DFT results

formula & system & functional & remark & core-level Ti 2p3/2 binding energy (from the Fermi level, calibrated to one measured line) [eV] \\
\hline
TiN(111) with a complete O monolayer at the would-be N positions and 1/3 ML of H bound to O & surface Ti atom (bonded to 2 O and 3 N, and to N of the adsorbate; 1.1 Å below the adsorbate-free surface's top heavy atom; one of 2 alike) beside intact adsorbed NO, adsorbate coverage of 1.08 per nm² & PBEsol ΔSCF on r2SCAN+rVV10 geometries & its lab check passed, but had no case like this; an idealized termination; its calibration, in a metal, may not carry over; a bond of the surface opens & 455.04 \\